DFT results

HSE06 gives N on Si's site next to a vacancy of Si in diamond cubic Si (space group Fd-3m) (in its lowest form at each charge) (remark: the spin is unsure) a change in defect formation energy at -1.5% volumetric strain under hydrostatic deformation, charge state -1, Fermi level at the VBM of -396 meV, a change in defect formation energy at +1.5% volumetric strain under hydrostatic deformation, charge state -1, Fermi level at the VBM of 364 meV, a ΔE_f at +2% biaxial strain in the (001) plane, lowest-energy defect orientation, q = -1, E_F = E_VBM of 223 meV and an E_form(ε = +1%) − E_form(ε = 0), uniaxial σ ∥ [110], q = -1, E_F = E_V, lowest-energy orientation of -8 meV.
HSE06 gives a vacancy of Si in 4H-SiC (space group P63mc) (in its lowest form at each charge) (remark: not checked against measurements) a change in defect formation energy at -1.5% volumetric strain under hydrostatic deformation, charge state -2, Fermi level at the VBM of 71 meV, a change in defect formation energy at +1.5% volumetric strain under hydrostatic deformation, charge state -2, Fermi level at the VBM of -85 meV, a change in defect formation energy at -2% biaxial strain in the (001) plane for charge state -2, with the Fermi level at the VBM of -160 meV, a change in defect formation energy at +2% biaxial strain in the (001) plane for charge state -2, with the Fermi level at the VBM of -370 meV, an E_form(ε = -1%) − E_form(ε = 0), uniaxial σ ∥ [100], q = -2, E_F = E_V, lowest-energy orientation of -127 meV and an E_form(ε = +1%) − E_form(ε = 0), uniaxial σ ∥ [100], q = -2, E_F = E_V, lowest-energy orientation of -103 meV.
HSE06 gives the complex formed by O-site N and Li at an interstitial site in baddeleyite-type HfO2 (most stable configuration of each charge state) (remark: the pair may not be bound; the supercell may bias an open shell's anisotropy; not checked against measurements) a change in defect formation energy at -1.5% volumetric strain under hydrostatic deformation, charge state +3, Fermi level at the VBM of 87 meV, a change in defect formation energy at +1.5% volumetric strain under hydrostatic deformation, charge state +3, Fermi level at the VBM of -150 meV, a change in defect formation energy at -2% biaxial strain in the (001) plane for charge state +3, with the Fermi level at the VBM of 0 meV, a ΔE_f (q = +3, E_F = E_VBM) at -1% strain under uniaxial stress along [100] of -31 meV and a ΔE_f (q = +3, E_F = E_VBM) at +1% strain under uniaxial stress along [100] of 7 meV.